Calculated properties

HSE06//r2SCAN+rVV10 gives the reaction H(surface) + HI(g) → I(surface) + H2(g) on H-passivated Ge(111) (one H per top Ge atom) in which 4.8 H/nm² have been swapped for I (surface area of 1.25 nm² per cell) (remark: r2SCAN+rVV10 missed its lab check on metals) a cumulative average reaction energy up to this coverage, starting from zero of -0.65 eV and a mean energy change of the reaction on going from 2.4 nm⁻² to this coverage of -0.50 eV. HSE06//r2SCAN+rVV10 gives the reaction O(surface) + F2(g) → 2 F(surface) + 1/2 O2(g) on fluorinated rutile SnO2(110), with 4.7 terminal F and 4.7 bridging F per nm², after replacing 1.6 O per nm² by 2 F each (1.29 nm² cell) (remark: not checked against measurements; a rebuilt layer, which a real surface needn't reach; sensitive to the slab's thickness) a cumulative average reaction energy up to this coverage, starting from zero of -3.06 eV. RPBE//r2SCAN+rVV10 predicts that the reaction 1/2 Cl2(g) → Cl(surface) on silver (111) surface, bare before adsorption, with 4.6 × 10¹⁴ Cl atoms/cm² adsorbed (surface area of 0.86 nm² per cell) (remark: r2SCAN+rVV10 missed its lab check) has a cumulative average reaction energy up to this coverage, starting from zero of -1.25 eV and a mean energy change of the reaction on going from 3.5 nm⁻² to this coverage of -1.25 eV. RPBE//r2SCAN+rVV10 predicts that the reaction OH(surface) + 1/2 F2(g) → F(surface) + 1/2 O2(g) + 1/2 H2(g) on a-HfO$_{2}$, initial OH density 6.7 nm⁻², OH → F exchange 6.7 nm⁻² (surface area of 1.20 nm² per cell) (remark: not checked against measurements; a rebuilt layer, which a real surface needn't reach; one patch of a glass that a learned potential made) has a cumulative average reaction energy up to this coverage, starting from zero of -0.81 eV. r2SCAN+rVV10 gives the reaction OH(surface) + HBr(g) → Br(surface) + H2O(g) on Al$_{2}$O$_{3}$ (amorphous, OH-terminated, rearranged) with Br substituted for OH at an areal density of 3.6 nm⁻² (surface area of 1.11 nm² per cell) (remark: not checked against measurements; a rebuilt layer, which a real surface needn't reach; one patch of a glass that a learned potential made) a cumulative average reaction energy up to this coverage, starting from zero of -0.15 eV and a mean energy change of the reaction on going from 1.8 nm⁻² to this coverage of -0.07 eV. HSE06//r2SCAN+rVV10 gives the reaction OH(surface) + 1/2 F2(g) → F(surface) + 1/2 O2(g) + 1/2 H2(g) on α-quartz SiO$_{2}$(0001), 9.7 geminal silanols/nm², after 9.7 OH/nm² were exchanged for F (surface area of 1.44 nm² per cell) (remark: not checked against measurements) a cumulative average reaction energy up to this coverage, starting from zero of -0.52 eV. RPBE//r2SCAN+rVV10 gives the reaction O(surface) + 1/2 S2(g) → S(surface) + 1/2 O2(g) on initially bare anatase TiO2(101), after replacing 2.6 O per nm² by S (surface area of 1.16 nm² per cell) (remark: not checked against measurements) a cumulative average reaction energy up to this coverage, starting from zero of 1.98 eV. RPBE//r2SCAN+rVV10 gives the reaction H(surface) + 1/2 Br2(g) → Br(surface) + 1/2 H2(g) on H-passivated Si(110) (one H per top Si atom) in which 7.2 H/nm² have been swapped for Br (surface area of 1.25 nm² per cell) (remark: r2SCAN+rVV10 missed its lab check on metals; a rebuilt layer, which a real surface needn't reach) a cumulative average reaction energy up to this coverage, starting from zero of -0.90 eV.